When Al3PAs2 in I-4m2 (+0.8% biaxial strain in the (110) plane) is calculated with DFT-LDA, the volume is 21.8 Å³/atom.